Computed values

With DFT-r2SCAN, we obtain for lanthanum monosilicide (space group Cmcm, #63) a second-order elastic constant C$_{44}$ of 48.4 GPa, a second-order elastic constant C$_{55}$ of 68.5 GPa and a second-order elastic constant C$_{66}$ of 44.0 GPa.

Calculations on Ba1 Mg2 Si2 Sr1 (space group P4mm, #99) with DFT-r2SCAN yield a second-order elastic constant C$_{11}$ of 90.7 GPa, a second-order elastic constant C$_{12}$ of 11.9 GPa, a second-order elastic constant C$_{13}$ of 25.8 GPa, a second-order elastic constant C$_{33}$ of 57.4 GPa, a second-order elastic constant C$_{44}$ of 26.6 GPa and a second-order elastic constant C$_{66}$ of 38.3 GPa.

Calculations on Au4 Ca3 Zn7 (space group C2/m, #12) with DFT-r2SCAN yield a second-order elastic constant C$_{46}$ of -4.9 GPa.

Calculations on Fe1 Pt3 Sb8 (space group P2/m, #10) with DFT-r2SCAN yield a second-order elastic constant C$_{44}$ of 44.6 GPa, a second-order elastic constant C$_{55}$ of 81.1 GPa, a second-order elastic constant C$_{66}$ of 70.0 GPa, a second-order elastic constant C$_{15}$ of -1.0 GPa, a second-order elastic constant C$_{25}$ of -4.3 GPa and a second-order elastic constant C$_{35}$ of -0.8 GPa.

Calculations on Er2 Mo3 Si4 (space group P2$_{1}$/c, #14) with DFT-r2SCAN yield a second-order elastic constant C$_{46}$ of 3.1 GPa.

With r²SCAN+rVV10, we obtain for SrSn2O3 (space group Pcca) (remark: elastically unstable) a second-order elastic constant C$_{11}$ of 92.4 GPa, a second-order elastic constant C$_{12}$ of 6.0 GPa, a second-order elastic constant C$_{13}$ of 31.6 GPa, a second-order elastic constant C$_{22}$ of 18.4 GPa, a second-order elastic constant C$_{23}$ of 5.5 GPa and a second-order elastic constant C$_{33}$ of 46.9 GPa.

With r²SCAN+U, we obtain for CoSn(SO4)2 (space group P-1) a second-order elastic constant C$_{11}$ of 87.4 GPa, a second-order elastic constant C$_{12}$ of 47.8 GPa, a second-order elastic constant C$_{13}$ of 37.5 GPa, a second-order elastic constant C$_{22}$ of 126 GPa, a second-order elastic constant C$_{23}$ of 55.9 GPa and a second-order elastic constant C$_{33}$ of 103 GPa.

Calculations on F8 Ra1 Sr3 (space group Pm$\bar{3}$m, #221) with DFT-r2SCAN yield a second-order elastic constant C$_{11}$ of 113 GPa, a second-order elastic constant C$_{12}$ of 45.8 GPa and a second-order elastic constant C$_{44}$ of 29.1 GPa.

Calculations on Cl1 Cu1 Hg1 Se1 (space group Pbam, #55) with DFT-r2SCAN yield a second-order elastic constant C$_{11}$ of 45.7 GPa, a second-order elastic constant C$_{12}$ of 25.8 GPa, a second-order elastic constant C$_{13}$ of 24.3 GPa, a second-order elastic constant C$_{22}$ of 51.1 GPa, a second-order elastic constant C$_{23}$ of 27.7 GPa and a second-order elastic constant C$_{33}$ of 68.0 GPa.

Calculations on vanadyl arsenate (space group Cc, #9) with DFT-r2SCAN yield a second-order elastic constant C$_{46}$ of -7.2 GPa.

With DFT-r2SCAN, we obtain for TiSn (space group Pnma) a second-order elastic constant C$_{44}$ of 30.4 GPa, a second-order elastic constant C$_{55}$ of 37.1 GPa and a second-order elastic constant C$_{66}$ of 87.0 GPa.

With DFT-r2SCAN, we obtain for Au1 Ba2 Ge1 Si2 (space group Fmmm, #69) a second-order elastic constant C$_{44}$ of 33.9 GPa, a second-order elastic constant C$_{55}$ of 49.2 GPa and a second-order elastic constant C$_{66}$ of 32.9 GPa.

With DFT-r2SCAN, we obtain for Hf1 Sb2 Ti3 (space group I4mm, #107) a second-order elastic constant C$_{11}$ of 152 GPa, a second-order elastic constant C$_{12}$ of 97.4 GPa, a second-order elastic constant C$_{13}$ of 105 GPa, a second-order elastic constant C$_{33}$ of 198 GPa, a second-order elastic constant C$_{44}$ of 22.8 GPa and a second-order elastic constant C$_{66}$ of 109 GPa.

Calculations on zinc orthoarsenite (space group P2$_{1}$/c, #14) with DFT-r2SCAN yield a second-order elastic constant C$_{44}$ of 11.4 GPa, a second-order elastic constant C$_{55}$ of 18.2 GPa, a second-order elastic constant C$_{66}$ of 23.0 GPa, a second-order elastic constant C$_{15}$ of 4.6 GPa, a second-order elastic constant C$_{25}$ of 6.0 GPa and a second-order elastic constant C$_{35}$ of -3.7 GPa.

With DFT-r2SCAN, we obtain for AgPtGaO4 (space group Imma) a second-order elastic constant C$_{11}$ of 204 GPa, a second-order elastic constant C$_{12}$ of 113 GPa, a second-order elastic constant C$_{13}$ of 127 GPa, a second-order elastic constant C$_{22}$ of 294 GPa, a second-order elastic constant C$_{23}$ of 153 GPa and a second-order elastic constant C$_{33}$ of 209 GPa.

Calculations on Nb3PdAu (space group I4mm) with DFT-r2SCAN yield a second-order elastic constant C$_{11}$ of 257 GPa, a second-order elastic constant C$_{12}$ of 169 GPa, a second-order elastic constant C$_{13}$ of 141 GPa, a second-order elastic constant C$_{33}$ of 280 GPa, a second-order elastic constant C$_{44}$ of 56.9 GPa and a second-order elastic constant C$_{66}$ of 88.5 GPa.

With DFT-r2SCAN, we obtain for Al5 Zr3 (space group Cmcm, #63) a second-order elastic constant C$_{44}$ of 50.9 GPa, a second-order elastic constant C$_{55}$ of 58.8 GPa and a second-order elastic constant C$_{66}$ of 54.5 GPa.

With r²SCAN+rVV10, we obtain for LaBiTe (space group P4/nmm) a second-order elastic constant C$_{11}$ of 103 GPa, a second-order elastic constant C$_{12}$ of 53.4 GPa, a second-order elastic constant C$_{13}$ of 29.7 GPa, a second-order elastic constant C$_{33}$ of 87.2 GPa, a second-order elastic constant C$_{44}$ of 24.6 GPa and a second-order elastic constant C$_{66}$ of 63.6 GPa.

Calculations on Bi1 La2 Se1 (space group R$\bar{3}$m, #166) with r²SCAN+rVV10 yield a second-order elastic constant C$_{11}$ of 107 GPa, a second-order elastic constant C$_{12}$ of 32.6 GPa, a second-order elastic constant C$_{13}$ of 49.9 GPa, a second-order elastic constant C$_{33}$ of 87.0 GPa, a second-order elastic constant C$_{44}$ of 53.5 GPa and a second-order elastic constant C$_{14}$ of 22.3 GPa.

With DFT-r2SCAN, we obtain for Au1 Ca1 F5 (space group P$\bar{1}$, #2) a second-order elastic constant C$_{45}$ of -10.2 GPa, a second-order elastic constant C$_{46}$ of 1.8 GPa and a second-order elastic constant C$_{56}$ of 2.4 GPa.

Calculations on In1 Mg2 Pt3 Y3 (space group Amm2, #38) with DFT-r2SCAN yield a second-order elastic constant C$_{11}$ of 121 GPa, a second-order elastic constant C$_{12}$ of 83.8 GPa, a second-order elastic constant C$_{13}$ of 87.6 GPa, a second-order elastic constant C$_{22}$ of 131 GPa, a second-order elastic constant C$_{23}$ of 73.4 GPa and a second-order elastic constant C$_{33}$ of 134 GPa.

Calculations on indium sulfide (space group C2/m, #12) with DFT-r2SCAN yield a second-order elastic constant C$_{11}$ of 73.2 GPa, a second-order elastic constant C$_{12}$ of 50.6 GPa, a second-order elastic constant C$_{13}$ of 47.1 GPa, a second-order elastic constant C$_{22}$ of 119 GPa, a second-order elastic constant C$_{23}$ of 28.3 GPa and a second-order elastic constant C$_{33}$ of 107 GPa.

With DFT-r2SCAN, we obtain for Ni5InSe (space group P4/mmm) a second-order elastic constant C$_{11}$ of 213 GPa, a second-order elastic constant C$_{12}$ of 145 GPa, a second-order elastic constant C$_{13}$ of 139 GPa, a second-order elastic constant C$_{33}$ of 201 GPa, a second-order elastic constant C$_{44}$ of 62.5 GPa and a second-order elastic constant C$_{66}$ of 68.7 GPa.

With DFT-r2SCAN, we obtain for MgPd2Ga5 (space group Immm) (remark: elastically unstable) a second-order elastic constant C$_{44}$ of 28.3 GPa, a second-order elastic constant C$_{55}$ of -1.0 GPa and a second-order elastic constant C$_{66}$ of 26.5 GPa.

Calculations on Cr1 Pd2 Pt8 (space group C2/m, #12) with DFT-r2SCAN yield a second-order elastic constant C$_{44}$ of 94.5 GPa, a second-order elastic constant C$_{55}$ of 63.9 GPa, a second-order elastic constant C$_{66}$ of 92.1 GPa, a second-order elastic constant C$_{15}$ of -6.5 GPa, a second-order elastic constant C$_{25}$ of 0.3 GPa and a second-order elastic constant C$_{35}$ of 9.9 GPa.

Calculations on BaRh(PO4)2 (space group C2/m) with DFT-r2SCAN yield a second-order elastic constant C$_{11}$ of 108 GPa, a second-order elastic constant C$_{12}$ of 53.3 GPa, a second-order elastic constant C$_{13}$ of 29.4 GPa, a second-order elastic constant C$_{22}$ of 209 GPa, a second-order elastic constant C$_{23}$ of 73.5 GPa and a second-order elastic constant C$_{33}$ of 119 GPa.

With DFT-r2SCAN, we obtain for Ba1 In2 Ni1 (space group Cmcm, #63) a second-order elastic constant C$_{44}$ of 21.6 GPa, a second-order elastic constant C$_{55}$ of 41.5 GPa and a second-order elastic constant C$_{66}$ of 25.1 GPa.

Calculations on Ag2 Au5 Pt2 (space group P$\bar{1}$, #2) with DFT-r2SCAN yield a second-order elastic constant C$_{44}$ of 26.9 GPa, a second-order elastic constant C$_{55}$ of 24.4 GPa, a second-order elastic constant C$_{66}$ of 43.8 GPa, a second-order elastic constant C$_{14}$ of -0.6 GPa, a second-order elastic constant C$_{15}$ of -11.2 GPa and a second-order elastic constant C$_{16}$ of 0.7 GPa.

With DFT-r2SCAN, we obtain for Rb2NaNpF6 (space group P-1) a second-order elastic constant C$_{24}$ of -0.4 GPa, a second-order elastic constant C$_{25}$ of -1.1 GPa, a second-order elastic constant C$_{26}$ of 0.7 GPa, a second-order elastic constant C$_{34}$ of -5.2 GPa, a second-order elastic constant C$_{35}$ of -1.6 GPa and a second-order elastic constant C$_{36}$ of 0.4 GPa.

Calculations on zinc tantalate (space group Imm2, #44) with DFT-r2SCAN yield a second-order elastic constant C$_{44}$ of 80.0 GPa, a second-order elastic constant C$_{55}$ of 77.9 GPa and a second-order elastic constant C$_{66}$ of 33.0 GPa.

With r²SCAN+U, we obtain for Ca2FeTaO6 (space group P21/c) a second-order elastic constant C$_{46}$ of 2.7 GPa.

Calculations on Ca2B6O11 (space group P21/c) with DFT-r2SCAN yield a second-order elastic constant C$_{46}$ of 22.6 GPa.